At the r2SCAN+D4 level, Ga4BP4Sb (11-20) (R3m, rhombohedral) (7.6 Å film) shows a valence band maximum below the vacuum level of 5.0 eV.
According to vdW-DF2, Nb4GaGe (101) (P4/mcc, tetragonal) (10.0 Å film) (remark: doubtful: it includes the strain energy of another functional's geometry) has a surface energy of 1.6 J/m^2.
According to HSE12s, a neutral Ru vacancy in Hf2RuRh (Fm-3m) (32-atom cell) has a density of electronic states g(E) within roughly 0.4 eV on either side of the Fermi level of 0.611 states/eV per atom.
According to TM, VSnS4 (110) (Imma, orthorhombic) (9.8 Å film) has a WF of 5.7 eV.
At the HSE06 level, MgY2HfO6 (010) (P21/c, monoclinic) (11.3 Å film) shows a surface energy of 1.4 J/m^2.
According to r2SCAN, Y2ScN3 (010) (Immm, orthorhombic) (7.1 Å film) has an electron affinity (EA) of 2.7 eV.
At the optB86b-vdW level, a gallium atom occupying a germanium lattice site (next to 2 Ni and 1 Pt) in Zr2PtNiGe4 (Pm, monoclinic) (1 in 16) (remark: doubtful: it includes the strain energy of another functional's geometry) shows a substitution energy of -0.1 eV.
At the PBEsol level, Br substituting for O (4-fold site) in T′-La2CuO4 (I4/mmm) (12.5% Br) shows a density of electronic states g(E) within roughly 0.4 eV on either side of the Fermi level of 0.249 states/eV per atom.
According to LDA, InGa2Al2N5 (110) (I4mm, tetragonal) (8.6 Å film) has an electron affinity (EA) of 4.0 eV.
At the HSE06 level, Ca2NI (P63/mmc) shows a calculated width of the largest electronic gap close to E_F of 3.437 eV and a calculated energy gap between occupied and unoccupied states of 3.437 eV.
According to LDA, RbBa2TaO5 (Immm, orthorhombic) (remark: doubtful) has a harmonic mean of the directional hole effective masses of 3.123 mₑ.
At the r2SCAN level, TlCdSbCl6 (P312) shows an average volume per atom of 32 A^3/atom.